Calculated properties

Within r2SCAN+rVV10, amorphous B60H40 at 1.435 g/cm³ (remark: a learned potential made the glass) is found to have a modulus of elasticity of 63.5 GPa, a mean coordination number ⟨r⟩ of 6.14, an average distance between bonded atoms of 1.780 Å, a formation energy of 0.0167 eV per atom and a scalar pressure of 2.2 GPa.
amorphous C87H8B5 at 2.410 g/cm³ was studied in r2SCAN+rVV10 (remark: a learned potential made the glass), where its modulus of elasticity equals 345 GPa, its mean coordination number ⟨r⟩ equals 3.27, its average distance between bonded atoms equals 1.482 Å, its formation energy equals 0.501 eV per atom and its scalar pressure equals 0.65 GPa.